Simulation summary

formula  symmetry  case  functional  EA [eV]
Li3Ba2TaN4  #15  (10-1) face, Ba-terminated, with N beneath, from the bulk band edges  HSE06  -1.15